Calculated properties

Task: estimate the r²SCAN result for BaSr3O4 (#221).
Answer: Bader volume averaged over Ba sites 23.0 Å3, Bader volume averaged over Sr sites 17.7 Å3 and Bader volume averaged over O sites 17.6 Å3

Q: What does r2SCAN+U+rVV10 give for Ni2CoCl6 (#12)?
A: The Bader volume averaged over Ni sites is 10.0 Å3, the Bader volume averaged over Co sites is 10.3 Å3 and the Bader volume averaged over Cl sites is 25.3 Å3.

Q: What does r2SCAN+rVV10 give for K3HBr2 (P-3m1)?
A: The Bader volume averaged over K sites is 22.9 Å3, the Bader volume averaged over H sites is 25.1 Å3 and the Bader volume averaged over Br sites is 46.0 Å3.

Task: estimate the r²SCAN result for Zr2Co3Ga5 (#72).
Answer: Bader volume averaged over Zr sites 14.8 Å3, Bader volume averaged over Co sites 14.1 Å3 and Bader volume averaged over Ga sites 15.5 Å3

Task: estimate the r²SCAN result for La2PtZn3Al4 (P-4m2).
Answer: Bader volume averaged over La sites 22.7 Å3, Bader volume averaged over Pt sites 30.6 Å3, Bader volume averaged over Zn sites 22.9 Å3 and Bader volume averaged over Al sites 13.3 Å3

Task: estimate the r²SCAN result for La3Rh7Cu2 (#166).
Answer: Bader volume averaged over La sites 19.7 Å3, Bader volume averaged over Rh sites 18.1 Å3 and Bader volume averaged over Cu sites 12.9 Å3

Q: What does r²SCAN give for Sr2YPtO6 (Fm-3m)?
A: The Bader volume averaged over Sr sites is 17.5 Å3, the Bader volume averaged over Y sites is 11.3 Å3, the Bader volume averaged over Pt sites is 11.1 Å3 and the Bader volume averaged over O sites is 13.7 Å3.

Task: estimate the r2SCAN+U result for Li6CuB4O10 (#2).
Answer: Bader volume averaged over Li sites 3.0 Å3, Bader volume averaged over Cu sites 10.3 Å3, Bader volume averaged over B sites 1.6 Å3 and Bader volume averaged over O sites 16.3 Å3